DFT results

At the the Wannier-Mott model (on r²SCAN's masses and permittivity) level, PbSb2O6-type CaSb2O6 [P-31m] shows a Wannier–Mott exciton Rydberg energy Ry* of 0.447 eV and an exciton Bohr radius (Wannier-Mott model) of 4.8 Å.

According to the Wannier-Mott model (on r²SCAN's masses and permittivity), tetragonal AgHg₂GaS₄ [I4̄2m] has a Wannier–Mott exciton Rydberg energy Ry* of 0.013 eV and an exciton Bohr radius (Wannier-Mott model) of 68.2 Å.